crystal	space group	case	functional	remark	result
monoclinic hafnia	-	fluorine substituting for oxygen paired with lanthanum substituting for hafnium (F(O)–La(Hf)), charge +1, spin 1/2, on the O site with 3 Hf at a mean 2.08 Å, about C1 symmetry, nucleus: O with 2 Hf at 2.04 to 2.11 Å, 1 O at 2.09 Å and 1 La at 2.35 Å, with the most spin	HSE06	-	¹⁷O isotropic hyperfine coupling constant -57.5 MHz; anisotropic part b of the ¹⁷O hyperfine interaction (A∥ = a_iso + 2b) -80.4 MHz; CQ(¹⁷O) -8.11 MHz; EFG asymmetry parameter η 0.31; integrated spin magnetization in the atom's Voronoi volume 0.484 electrons; net s-electron spin within the atom's projector augmented-wave sphere 0.010 electrons
alpha-Al2O3	R-3c	Ga on Al's site next to La on Al's site, charge +2, spin 1, about C1 symmetry, nucleus: O with 3 Al at 1.87 to 1.99 Å, with the most spin	r2SCAN on HSE06 geometries	in a test radical the isotropic part was over 25% off the all-electron value	¹⁷O isotropic hyperfine coupling constant -38.8 MHz; anisotropic part b of the ¹⁷O hyperfine interaction (A∥ = a_iso + 2b) -44.0 MHz
monoclinic ZrO2	P21/c	Sr on Zr's site next to Ta on Zr's site, charge 0, spin 1/2, about C1 symmetry, nucleus: O with 2 Zr at 2.04 to 2.10 Å, 1 O at 2.09 Å and 1 Sr at 2.38 Å, with the most spin	r2SCAN on HSE06 geometries	this charge is never the stable one; in a test radical the isotropic part was over 25% off the all-electron value	¹⁷O isotropic hyperfine coupling constant -82.8 MHz; anisotropic part b of the ¹⁷O hyperfine interaction (A∥ = a_iso + 2b) -84.2 MHz